Simulation summary

With r2SCAN meta-GGA, we obtain for NpOSe (P4/nmm) (remark: doubtful: the cells may be in different spin or electronic states, so their differences needn't come from the stated change) a net moment of 1.00 μB/atom. Calculations on Cd4SnTe5 (R-3m) with SevenNet-l3i5 (machine-learned potential) yield an elastic constant C44 of 19.78 GPa, a Poisson's ratio (Hill average) of 0.324, a longitudinal speed of sound in a polycrystal of 3.213 km/s, a transverse speed of sound in a polycrystal of 1.640 km/s and an elastic Debye temperature of 176.8 K. With DFT (PBEsol), we obtain for monoclinic Mg2 Mn1 S6 Y2 (C2/m) an energy of formation of -1.56 eV/atom. With HISS, we obtain for hexagonal In1 V3 (P63/mmc) a calculated band gap of 0.00 eV. Measurements on In1 V3 (A15, Pm-3n) find a band gap of 0 eV (a metal, no gap). With PBEsol+SOC, we obtain for cubic B1 Lu1 Pd3 (Pm-3m) a density of states within about 0.2 eV of the Fermi level of 0.549 states/eV per atom. With PET-MAD-S 1.6 (machine-learned potential), we obtain for Cu7PtAu (Imm2) (+2.4% biaxial strain in the (100) plane) an energy relative to the unstrained cell of 10.63 meV/atom and a mean in-plane stress, positive in tension of 5.522 GPa. With DFT-LDA, we obtain for CoSi2 (Pnnm) a density of states within about 0.2 eV of the Fermi level of 0.391 states/eV per atom. With TASK, we obtain for orthorhombic Al4 Ge1 S10 Zr1 (Amm2) (remark: doubtful) a mean electron mass of 1.24 m_e.